4L-MoS2 in the AbA-BcB-CbC-BaB configuration, sites lettered from the bottom, anions in capitals | LDA (remark: not checked against measurements; the LDA lacks long-range dispersion) | interlayer adhesion energy per interface 12.72 meV Å⁻²